First-principles data

r2SCAN predicts that the recoil ejection of F from the surface of Si(111), with one H on each top Si atom, then modified (H replaced by F: 2.6 per nm²) (kick along the outward normal to the F atom, which has 1 F-Si bond to the surface and is outermost, 1.15 nm² cell at 0 K) (remark: this method missed its lab check on differences between elements' cohesive energies) has a frozen-atom removal energy (to take neutral F far away with every atom frozen) of 5.81 eV.
r2SCAN+rVV10 on r2SCAN geometries predicts that the recoil ejection of H from the surface of H/Si₀.₅Ge₀.₅(100)-(2×1) (1 H per dimer atom) + HF (0.8 nm⁻²) (outward normal impulse on an outermost hydrogen atom bound to 1 surface germanium atom, 1.22 nm² simulation cell at 0 K) (remark: not checked against measurements) has a frozen-atom removal energy (to take neutral H far away with every atom frozen) of 3.19 eV.
r2SCAN gives the recoil ejection of Cl from the surface of initially clean Mo(110) with 3.6 Cl atoms added per nm² (PKA: outermost Cl with 3 Cl–Mo bonds to the surface, direction: outward normal, cell: 0.84 nm², temperature: 0 K) (remark: this method missed its lab check on differences between elements' cohesive energies) a frozen-atom removal energy (to take neutral Cl far away with every atom frozen) of 4.47 eV.
r2SCAN+rVV10 on r2SCAN geometries gives the recoil ejection of CH3 from the surface of amorphous SiO2 with 4.1 Si-CH3 per nm² (1.45 nm² cell, 0 K, initial velocity along the outward normal given to the whole CH₃ unit, which is anchored by 1 C-Si bond and whose C sits 0.82 Å below the top atom) (remark: not checked against measurements; a learned potential made the glass) a frozen-atom removal energy (to take neutral CH3 far away with every atom frozen) of 4.53 eV.
PBEsol on r2SCAN geometries gives the recoil ejection of F from the surface of fluorinated monoclinic HfO2(001), with 7.6 bridging F per nm² (PKA: outermost F with 2 F–Hf bonds to the surface, direction: outward normal, cell: 1.06 nm², temperature: 0 K) (remark: not checked against measurements) a frozen-atom removal energy (to take neutral F far away with every atom frozen) of 7.58 eV.
PBEsol on r2SCAN geometries predicts that the recoil ejection of Cl from the surface of initially clean Ru(0001) with 11.9 Cl atoms added per nm² (outward normal impulse on an outermost chlorine atom bound to 1 surface ruthenium atom, 0.76 nm² simulation cell at 0 K) (remark: the same calculation in r2SCAN missed its lab check on differences between elements' cohesive energies) has a frozen-atom removal energy (to take neutral Cl far away with every atom frozen) of 3.25 eV.
r2SCAN predicts that the recoil ejection of F from the surface of fluorinated MgO(111), with 13.1 bridging F per nm² (PKA: outermost F with 3 F–Mg bonds to the surface, direction: outward normal, cell: 0.91 nm², temperature: 0 K) (remark: not checked against measurements) has a frozen-atom removal energy (to take neutral F far away with every atom frozen) of 7.99 eV.
HSE06 on r2SCAN geometries gives the recoil ejection of NH from the surface of β-Si3N4(0001) with 6.0 Si-H and 6.0 NH per nm² (kick along the outward normal to the group NH as a whole, which has 2 N-Si bonds to the surface and whose N lies 1.22 Å below the highest atom, 1.50 nm² cell at 0 K) (remark: not checked against measurements) a frozen-atom removal energy (to take neutral NH far away with every atom frozen) of 7.35 eV.